cubic F6NaRb2Rh in Fm-3m, No. 225 was studied in HSE06 under pressure (with r²SCAN+rVV10's cells and pressures), where its HSE06 bandgap deformation potential dE_g/dlnV equals -1.43 eV and its HSE06 minimum direct gap deformation potential dE_g^dir/d ln V equals -1.43 eV.